Q: What does transition-state theory on rev-vdW-DF2//r2SCAN+rVV10 give for the reaction O-[C3H9Si]* + Ru(EtCp)2 → O-Ru(EtCp)* + [C3H9Si]EtCp (Ru(EtCp)2 = bis(ethylcyclopentadienyl)ruthenium) at a full inhibitor layer of hexamethyldisilazane (bound by SiMe3(NHSiMe3) + H* → SiC3H9* + SiC3H11N; 2.8 per nm²) on amorphous SiO2 surface with an OH density of 4.1 nm⁻² (1.45 nm² supercell, gas pressure 10 Pa) (remark: not checked against measurements; from a constrained structure, not a true saddle; one patch of a glass that a learned potential made; the slab has a lower form; with estimated vibrations)?
A: The Arrhenius activation energy of the reaction from the adsorbed state (250 °C) is 4.17 eV, the log10 of the rate constant of the reaction from the adsorbed state in s⁻¹ (250 °C) is -29.1 and the log10 of the reaction probability per collision (250 °C) is -43.8.